Calculated properties

Q: What does PBEsol on HSE06 geometries give for a B–As defect pair (B_{Si}–As_{Si}) in alpha-quartz silicon(IV) oxide (charge -1, spin 1/2, about C1 symmetry, nucleus: O with 1 B at 1.49 Å and 1 As at 1.77 Å, 1.77 Å from the atom with the most spin) (remark: this charge is never the stable one)?
A: The isotropic part of the ¹⁷O hyperfine tensor is -56.4 MHz, the anisotropic part b of the ¹⁷O hyperfine interaction (A∥ = a_iso + 2b) is -47.7 MHz, the ¹⁷O quadrupole coupling constant is -6.93 MHz and the spin density integrated over the atom's Voronoi cell is 0.269 electrons.

Q: What does HSE give for the Hf self-interstitial in baddeleyite-type hafnium(IV) oxide (charge -1, spin 1/2, about C1 symmetry, nucleus: O with 4 Hf at 2.14 to 2.28 Å, 3.55 Å from the atom with the most spin)?
A: The isotropic part of the ¹⁷O hyperfine tensor is -4.93 MHz, the anisotropic part b of the ¹⁷O hyperfine interaction (A∥ = a_iso + 2b) is -3.64 MHz, the ¹⁷O quadrupole coupling constant is 0.43 MHz, the electric field gradient asymmetry parameter is 0.71, the spin density integrated over the atom's Voronoi cell is 0.044 electrons and the PAW-sphere s spin population of the atom is 0.001 electrons.